Simulation summary

The reaction Si2H6(g) → Si2H5* + H* (dissociative adsorption) at the two atoms of one dimer (bare Si and bare Si) on clean Si(001)-2×1, strained by −1.5% in its plane (2.29 nm² cell) was studied in rev-vdW-DF2//r2SCAN+rVV10 (remark: not checked against measurements), where its adsorption energy before reaction (negative if bound) equals -0.60 eV and its reaction energy (from the separated reactants to the product) equals -2.28 eV.